First-principles data

zinc-blende CdTe (F-43m), -1% biaxial strain in the (110) plane by GW (G0W0 from PBE) => calculated energy gap 1.45 eV [measured: unstrained CdTe (zinc blende, F-43m): band gap 1.47 eV (298 K)]